DFT results

| Crystal | Space group | Case | Functional | Remark | Calculated direct gap E_g,dir [eV] |
|---|---|---|---|---|---|
| potassium thiogallate (KGaS2) | C2 | - | PBEsol | - | 3.042 |
| C3H6N8 | P-1 | P = 1.5 GPa | HSEsol | - | 5.232 |
| Ba2Zn2PAsO | Cm | - | SCAN | - | 1.144 |
| Sb7AlN4P4 | P3m1 | - | HSE06 | doubtful: the smearing may have much effect on the result | 0.465 |